Calculated properties

Within r²SCAN, a-Ta–Nb–O (24 at.% Ta, 4.6 at.% Nb and 71.4 at.% O) (remark: a learned potential made the glass) is found to have a total dielectric constant (electronic + ionic) of 22.1. amorphous Ge33Si14Te39.2Se13.8 was studied in r2SCAN+D3 (remark: a learned potential made the glass), where its per-atom formation energy equals -0.00903 eV atom⁻¹. Within r2SCAN with HSE06's shift, a-GeSbTe (atomic ratio Ge:Sb:Te = 20:12:68) (remark: a learned potential made the glass) is found to have an index of refraction at 1550 nm of 4.695. Within r2SCAN+rVV10, a-SbTeSe (atomic ratio Sb:Te:Se = 33:25:42) (remark: a learned potential made the glass) is found to have a mass density (ρ) of 5.452 g/cm3, a modulus of elasticity in tension of 21.0 GPa, a bond length averaged over all bonds of 2.720 Å and an energy of formation ΔE<sub>f</sub> of -0.101 eV atom⁻¹.